{"compound": "interstitial hydrogen near the SiO2/Ge(001) heterointerface", "system": "site in a-SiO2 at 0.4 Å from interface no. 2, coordinated by 1 O in the +1 state and by 1 O in the -1 state", "method": "TASK", "remark": "one site in one model; shallow levels aren't counted; includes a wider rearrangement of the stack; its rebonding leaves an atom further out short of a bond; the H stays a proton, with its electrons on the stack's own atoms; its depth differs with its charge", "ground-state charge state in the p-type limit (EF at the Ge VBM) [e]": 1, "thermodynamically stable charge state for EF at the Ge CBM [e]": -1}